- AgGa6Sn (Cmmm), Cmmm-ordered: DFT-PBEsol mass per unit volume 7.144 g cm⁻³, ⟨dNN⟩ 2.863 Å, a 6.048 Å, b lattice parameter 18.40 Å, cell length c 8.083 Å
- Mn2NiAl3 (P4/mmm): DFT-r2SCAN mass per unit volume 5.357 g cm⁻³, ⟨dNN⟩ 2.556 Å, a 2.757 Å, cell length c 10.17 Å, average Mn-site bond length (8 nearest neighbors) 2.640 Å
- ordered Pb2Cu2Te0.5S0.5Se2 (P-1): DFT-r2SCAN mass per unit volume 7.759 g cm⁻³, ⟨dNN⟩ 2.580 Å, a 6.621 Å, b lattice parameter 7.403 Å, cell length c 8.158 Å, mean first-shell distance at the Pb site 3.319 Å
- CaPdAs (P-6m2): DFT-r2SCAN mass per unit volume 5.776 g cm⁻³, ⟨dNN⟩ 2.702 Å, a 4.260 Å, cell length c 4.050 Å, average Ca-site bond length (12 nearest neighbors) 3.186 Å
- ScNi2Al5 (Immm): DFT-PBEsol mass per unit volume 4.002 g cm⁻³, ⟨dNN⟩ 2.418 Å, a 3.784 Å, b lattice parameter 7.128 Å, cell length c 9.146 Å, average Sc-site bond length (18 nearest neighbors) 3.251 Å
- Pb3SeTe2 (P-3m1): DFT-r2SCAN mass per unit volume 8.022 g cm⁻³, ⟨dNN⟩ 3.185 Å, a 4.536 Å, cell length c 11.10 Å, mean first-shell distance at the Pb site 3.199 Å
- CaIn (Pm-3m): DFT-r2SCAN mass per unit volume 4.535 g cm⁻³, ⟨dNN⟩ 3.327 Å, a 3.842 Å, average In-site bond length (8 nearest neighbors) 3.327 Å [experiment: a = 3.856 Å (CsCl type)]
- CaHfN2O8 (P-3): DFT-HSE06 mass per unit volume 4.721 g cm⁻³, ⟨dNN⟩ 1.520 Å, a 4.590 Å, cell length c 7.223 Å, average Ca-site bond length (12 nearest neighbors) 2.735 Å
- Ir7In (Fm-3m): DFT-r2SCAN mass per unit volume 20.44 g cm⁻³, ⟨dNN⟩ 2.758 Å, a 7.800 Å, average Ir-site bond length (12 nearest neighbors) 2.758 Å
- Ag2Se (Cmcm): DFT-r2SCAN mass per unit volume 7.122 g cm⁻³, ⟨dNN⟩ 2.556 Å, a 4.700 Å, b lattice parameter 7.778 Å, cell length c 7.519 Å, average Se-site bond length (5 nearest neighbors) 2.603 Å [experiment: Ag2Se (P212121): density 8 g/cm³]
- Sc2Ni4AlSi3 (P-4m2): DFT-PBEsol mass per unit volume 5.252 g cm⁻³, ⟨dNN⟩ 2.375 Å, a 3.794 Å, cell length c 9.574 Å, average Sc-site bond length (16 nearest neighbors) 2.976 Å
- LaFeAl2O6 (P4/mmm): DFT-r2SCAN (remark: not the ground state) mass per unit volume 5.663 g cm⁻³, ⟨dNN⟩ 1.981 Å, a 3.706 Å, cell length c 7.360 Å, average Fe-site bond length (12 nearest neighbors) 2.578 Å